DFT results

According to MACE-MPA-0 (machine-learned potential), orthorhombic ScLa3 (Imm2) (-2.4% uniaxial strain along [010]) has a volume of 33 Å³/atom. At the PBEsol level, monoclinic SnZnPd2La2 (Pc) shows a volume of 23 Å³/atom.